DFT results

Formula, Symmetry, Case, Theory, Remark, Result
HfPdCo₂Si₄, No. 6, P = 8 GPa, PBE, -, volume per atom 13.3 Å3/atom
ZrTiV4Si12, P2, -, LAK, doubtful: it includes the strain energy of another functional's geometry, E_form -0.35 eV per atom
Mg₄HfN₄, No. 215, -, PBEsol, without LO-TO splitting, highest phonon wavenumber at q = 0 (without LO–TO splitting) 673 cm⁻¹
Ba3B2Mn3O12, P-62m, -, PBE+U, -, volume per atom 12.6 Å3/atom
CsAu2Cl3, Cmcm, -, rev-vdW-DF2, doubtful: it relaxed to a cell whose proportions differ from the given one's by over 8%, volume per atom 29.5 Å3/atom
In5GaAl2N8, Cm, -1.2% biaxial strain in the (001) plane, r2SCAN, -, volume per atom 13.4 Å3/atom
ordered Hf₀.₇₅Zr₀.₂₅O₂, No. 38, -, PW91, -, calculated band gap 4.43 eV
ordered InTe₀.₅Se₀.₅, No. 156, -, r2SCAN, -, calculated lowest direct band-gap energy E_dir 0.570 eV
Co₃IrSi₄, No. 146, -, MACE-MPA-0 (machine-learned potential), -, G_Hill 115.4 GPa; VRH-averaged elastic modulus E 300.3 GPa; C11 397.1 GPa; C12 165.9 GPa; C13 176.8 GPa; C33 436.0 GPa
Ti₁₂BCSi₄, No. 189, "biaxial ε_∥ = +1.6%, (0001) plane", PBE+rVV10L, -, calculated band gap 0.00 eV
V₇Fe₆, No. 166, -, PBEsol, -, net magnetization 0.33 μB/atom
Cd5STe4, R3m, +0.8% uniaxial strain along [11-20], Stillinger-Weber (force field), -, volume per atom 32.1 Å3/atom
antiperovskite Cr₃GaN, No. 221, -, PBE, -, D(E) averaged from about 0.2 eV below to about 0.2 eV above E_F 1.046 states/eV per atom
SnSiO4, P2, -, SevenNet-0+D3(BJ) (machine-learned potential), -, lowest ω_opt(Γ) (< 0 if imaginary) 40.85 cm⁻¹
Fe6GaBi, P-6m2, spins alternating (0001) planes, PBE, -, D(E) averaged from about 0.2 eV below to about 0.2 eV above E_F 1.012 states/eV per atom; spin polarization near the Fermi level 0.06 %; largest local spin magnetic moment μ_spin 2.202 μB; ΔE relative to the FM-initialized calculation 169.3 meV per Fe atom
Ba₂SbTaO₆, No. 148, -, PBEsol, -, lowest ω_opt(Γ) (< 0 if imaginary) -29.97 cm⁻¹; average high-frequency dielectric constant 6.230; static refractive index n(0) averaged over directions 2.496
WRe₇, No. 47, -, PBEsol, -, volumetric mass density 20.90 g/cc; mean distance to the closest neighbouring atom 2.729 Å; a 2.754 Å; cell parameter along the b axis 5.505 Å; lattice parameter c 7.796 Å; mean bond length between the Re site and its 8 nearest neighbours 2.740 Å
CdNi₂O₄, No. 227, "biaxial ε_∥ = -1.5%, (110) plane", SevenNet-0 (machine-learned potential), -, volume per atom 11.5 Å3/atom
InGaS2, -, sheet, MS2, -, E_form -0.61 eV per atom
KMoSO, No. 160, -, PBEsol, -, volume per atom 15.3 Å3/atom
RhCo3, P-6m2, -, PBEsol, -, net magnetization 0.00 μB/atom
ZnAl₂S₄, -, two-dimensional structure, SCAN, -, ionization potential (IP) 5.29 eV
TlGaSeTe, No. 187, -, r2SCAN+rVV10, -, volume per atom 30.7 Å3/atom
WSTe, -, "two-dimensional structure, -1% in-plane biaxial strain", PBE, without LO-TO splitting, highest phonon wavenumber at q = 0 (without LO–TO splitting) 388 cm⁻¹